PET-OMAD-S (machine-learned potential) gives A15 Mo₃Si a bulk modulus of 248 GPa.
AM05 predicts that CsCl-type ZrRu has a Debye temperature Θ_D from the average sound velocity of 393.9 K.